First-principles data

Calculations on intermetallic Cs2AgBi (space group No. 63) with r2SCAN+rVV10 yield a me*[001] of 0.24 m_0, a me* along b of 0.25 m_0 and an electron effective mass along [100] of 0.28 m_0.
With r2SCAN+rVV10, we obtain for C5H6N2 (space group No. 19) an electron effective mass along [100] of 1.5 m_0, a me*[001] of 2.6 m_0 and a me* along b of 14 m_0.
Calculations on hafnium niobium oxide (HfNbO4) (space group No. 65) with r2SCAN yield a me* along b of 0.96 m_0, a me*[001] of 1.6 m_0 and an electron effective mass along [100] of 1.8 m_0.
With r2SCAN+rVV10, we obtain for In2 Na2 S3 Te1 (space group No. 5) an electron effective mass along a direction 14° from [001] of 0.30 m_0 and an electron effective mass perpendicular to that direction of 0.27 m_0.
With r2SCAN, we obtain for Ca5Ga6O14 (space group Cmc21) an electron effective mass along [100] of 0.38 m_0, a me* along b of 0.40 m_0 and a me*[001] of 0.43 m_0.
Calculations on gadolinium gold oxide (Gd3AuO6) (space group No. 2) with r2SCAN yield an effective electron mass along a direction 6° from [010] of 1.0 m_0, an electron effective mass at 7° from the a axis of 3.0 m_0 and an effective mass of electrons at an angle of 5° to the normal of the ab plane of 18 m_0.
Calculations on Ag1 B2 F8 (space group No. 12) with r2SCAN+rVV10 yield an electron effective mass at 7° from the a axis of 25 m_0.
With r2SCAN, we obtain for rubidium aluminum fluoride (Rb3AlF6) (space group No. 12) an electron effective mass along a direction 2° from [001] of 0.52 m_0 and an electron effective mass perpendicular to that direction of 0.50 m_0.
Calculations on MgScInCl6 (space group P-31c) with r2SCAN+rVV10 yield a mn* parallel to the (001) plane of 5.5 m_0 and a me*[001] of 3.4 m_0.
Calculations on CoMn2O4 (space group P1) with r2SCAN+U yield a [1−1−1]-direction electron mass of 4.3 m_0 and an electron effective mass me* at 17° to [01−1] of 50 m_0.
With r2SCAN+U, we obtain for yttrium zinc nickel oxide (Y2ZnNiO6) (space group No. 148) a mn* parallel to the (001) plane of 2.6 m_0 and a me*[001] of 1.4 m_0.
With r2SCAN, we obtain for monoclinic SnF2 an electron effective mass along a direction 5° from [001] of 0.66 m_0, a conduction-band effective mass 5° off the bc-plane normal of 0.91 m_0 and a me* along b of 1.7 m_0.
With r2SCAN, we obtain for melilite-type Ba2MgGe2O7 a mn* parallel to the (001) plane of 0.42 m_0 and a me*[001] of 0.45 m_0.
Calculations on O8 P2 Pu1 Rb3 (space group No. 12) with r2SCAN yield a me* along b of 7.2 m_0.
With r2SCAN+U, we obtain for Ba3ZnW2O9 (space group C2) a me* along b of 0.63 m_0 and an electron effective mass me* at 23° to [101] of 7.6 m_0.
With r2SCAN, we obtain for potassium praseodymium oxide (KPrO2) (space group No. 166) a mn* parallel to the (001) plane of 0.71 m_0 and a me*[001] of 0.71 m_0.